DFT results

| formula | symmetry | theory | remark | formation enthalpy [eV atom⁻¹] |
|---|---|---|---|---|
| TiHf$_{2}$NbO$_{8}$ | Cmm2 | rSCAN | doubtful: it includes the strain energy of another functional's geometry | -3.43 |
| Sc$_{2}$AlN$_{3}$ | R3 | DFT (PBE) | - | -1.53 |